Calculated properties

Formula	Case	Method	Remark	⁷³Ge Fermi contact hyperfine interaction [MHz]	Anisotropic ⁷³Ge hyperfine coupling constant b (A∥ = a + 2b) [MHz]
Ge	Sb_Ge–Va_Ge, at the measured lattice, charge 0, spin 1/2, about Cs symmetry, nucleus: Ge with 3 Ge at 2.47 Å, with the most spin	PBEsol on HSE06 geometries	another electronic state than HSE06's; the isotropic part lacks core polarization	-5.19	-0.71